First-principles data

amorphous Ga-Zn oxide (Ga:Zn = 1:5), Zn atom (bonded to 4 O; 3.78 Å from the defect) at an O vacancy (charge +2; the missing O was bonded to 1 Ga and 2 Zn; nearest metals Ga at 2.4 Å, Zn at 2.7 Å, Zn at 2.7 Å, Zn at 2.7 Å and Zn at 2.8 Å) by HSE06 on r²SCAN geometries (remark: such values missed their lab check; a learned potential made the glass) -> quadrupole coupling C_Q of ⁶⁷Zn 29.3 MHz
amorphous Ga-Zn oxide (Ga:Zn = 1:2), Zn atom (bonded to 4 O; 3.76 Å from the defect) at an O vacancy (charge +2; the missing O was bonded to 1 Ga and 3 Zn; nearest metals Zn at 2.1 Å, Zn at 2.3 Å, Zn at 2.5 Å, Ga at 3.1 Å and Zn at 3.3 Å) by HSE06 on r²SCAN geometries (remark: such values missed their lab check; a learned potential made the glass; includes a lasting rearrangement of the glass) -> quadrupole coupling C_Q of ⁶⁷Zn -11.9 MHz
amorphous InZnO_x (In/Zn = 1/2), Zn atom (bonded to 4 O; 3.72 Å from the defect) at interstitial H (charge -1; as H on metal; nearest metals Zn at 1.6 Å, Zn at 1.9 Å, In at 2.2 Å, Zn at 3.0 Å and In at 3.4 Å) by LAK on r²SCAN geometries (remark: such values missed their lab check; a learned potential made the glass; usually not the lowest form at this charge) -> quadrupole coupling C_Q of ⁶⁷Zn 22.3 MHz
amorphous InZnO_x (In/Zn = 1/3), Zn atom (bonded to 4 O; 3.40 Å from the defect) at an O vacancy (charge 0; the missing O was bonded to 1 In and 3 Zn; nearest metals Zn at 1.6 Å, Zn at 1.8 Å, Zn at 1.8 Å, In at 2.6 Å and Zn at 3.1 Å) by LAK on r²SCAN geometries (remark: such values missed their lab check; a learned potential made the glass) -> quadrupole coupling C_Q of ⁶⁷Zn -12.9 MHz